Y2BaSi2O7F2 [No. 2] was studied in r2SCAN, where its enthalpy of formation equals -3.67 eV per atom.
the interface between molybdenum and InAlP2(110) was studied in r2SCAN, where its energy per unit interface area equals 1.02 J/m2.
Within r²SCAN+rVV10, Pnma NiGe(101) on P2/c GdTaO4(010) (remark: this method failed a lab check: work of separation) is found to have a W_sep of 0.950 J/m2.
Within r²SCAN+rVV10 with HSE06 band edges, loellingite iron diarsenide (101) grown on rock-salt magnesium oxide (100) is found to have a barrier height for holes going from FeAs2 to MgO of 2.24 eV and a barrier height for electrons going from MgO to FeAs2 of -3.13 eV.
Within r²SCAN+rVV10, hexagonal magnesium(0001) on top of rhombohedral barium titanate (11-20) is found to have a minimum distance across the interface d_min of 2.01 angstrom and an interface dipole Δ of 0.295 eV.
trigonal SrMg2As2(10-11) grown on tetragonal zinc tin arsenide (110) was studied in r²SCAN+rVV10 with HSE06 band edges, where its barrier height for holes going from SrMg2As2 to ZnSnAs2 equals -0.350 eV and its barrier height for electrons going from ZnSnAs2 to SrMg2As2 equals 0.865 eV.
a rock-salt terbium monotelluride (100) contact on tetragonal AlGaAs2(100) [zincblende (110)] was studied in r²SCAN+rVV10 with HSE06 band edges (remark: this method failed a lab check: a barrier's change between two metals on one substrate; 4f levels left out), where its electron Schottky barrier equals 1.01 eV and its hole Schottky barrier equals 0.738 eV.
1L zirconium trisulfide contacted by hafnium(10-10) was studied in r²SCAN+rVV10 (remark: the sheet didn't stay whole), where its work of adhesion W_adh for rigid separation equals 8.04 J/m2, its sheet-to-surface distance equals 1.33 angstrom, its work function Φ of the contact equals 3.98 eV and its change in vacuum level upon adsorption of the 2D material equals 0.545 eV.
Within r²SCAN+rVV10, cubic yttrium dodecaboride (110) on top of fcc aluminum(110) is found to have a W_sep of 2.50 J/m2, a minimum distance across the interface d_min of 2.10 angstrom and a ΔΦ (YB12 relative to Al) of -0.663 eV.
Within r2SCAN, AlW [No. 129] is found to have a work of adhesion to MgO(001) (r2SCAN) of 0.30 J/m2, an interfacial energy γ with the (001) surface of MgO calculated using the r2SCAN functional of 2.10 J/m2 and a r2SCAN wetting ratio Wa/Wc on MgO(001) substrates of 0.12.
fluorite calcium fluoride (110) grown on monoclinic lanthanum disilicate (011) was studied in r²SCAN+rVV10 with HSE06 band edges, where its barrier height for holes going from CaF2 to La2Si2O7 equals -2.78 eV and its barrier height for electrons going from La2Si2O7 to CaF2 equals -0.233 eV.
Within r2SCAN, Ti5Te8 [No. 12] is found to have a largest atomic magnetic moment of 0.70 μ_B, a μ0M of 0.00 T, a spin polarization ratio at the Fermi energy (absolute value) of 0.00 % and an energy gain of the FM state over the most stable alternative spin configuration of -6 meV per magnetic atom.
Within r²SCAN+rVV10, hexagonal sodium phosphide (0001) on top of hexagonal boron nitride (0001) is found to have a W_sep of 0.241 J/m2, a minimum distance across the interface d_min of 3.04 angstrom and an interface dipole Δ of 0.371 eV.
Within r²SCAN+rVV10 with HSE06 band edges, a fcc gold(100) contact on tetragonal lead chlorofluoride (001) (remark: this method failed a lab check: a barrier's change between two metals on one substrate) is found to have an electron Schottky barrier of 0.952 eV and a hole Schottky barrier of 3.34 eV.
cubic copper tantalum selenide (100) on top of cubic indium phosphide (100), lattice match 2 was studied in r²SCAN+rVV10, where its W_sep equals 0.847 J/m2, its minimum distance across the interface d_min equals 2.20 angstrom and its interface dipole Δ equals -0.185 eV.
Pnnm NiSb2(110) on Cmc21 BaMgF4(010) was studied in r²SCAN+rVV10 (remark: this method failed a lab check: work of separation), where its W_sep equals 0.296 J/m2.